Computed values

1. FeCo3Ga4 in P4/mmm: DFT-r2SCAN volume magnetization μ_0M 0.006 T, Fermi-level spin polarization -4 %
2. Li2SrNpCl8 in P2/m: r²SCAN+rVV10 volume magnetization μ_0M 0.11 T
3. Co3O5F in Pmn21: r²SCAN+U volume magnetization μ_0M 0.30 T, Fermi-level spin polarization -100 %
4. Ti4Ta2Nb5 in P-1: DFT-r2SCAN volume magnetization μ_0M 0.12 T, Fermi-level spin polarization 11 %
5. La10In3Sn3 in P-62m: DFT-r2SCAN volume magnetization μ_0M 0.090 T, Fermi-level spin polarization 18 %
6. Mo2Fe3Ge in R-3m: DFT-r2SCAN volume magnetization μ_0M 1.14 T, Fermi-level spin polarization 25 %
7. Ni5RuRh4 in C2/m: DFT-r2SCAN volume magnetization μ_0M 0.70 T, Fermi-level spin polarization -25 %
8. TaV3Te8 in R-3m: r²SCAN+rVV10 volume magnetization μ_0M 0.18 T, Fermi-level spin polarization 64 %
9. UNb2O7 in Cmcm: r²SCAN+U volume magnetization μ_0M 0.18 T, Fermi-level spin polarization 50 %
10. Sc4PdGa in Cm: DFT-r2SCAN volume magnetization μ_0M 0.15 T, Fermi-level spin polarization 35 %
11. V6O11F in C2: r²SCAN+U volume magnetization μ_0M 0.45 T, Fermi-level spin polarization 100 %
12. La3Rh2Zn2Si4 in Immm: DFT-r2SCAN volume magnetization μ_0M 0.023 T, Fermi-level spin polarization 5 %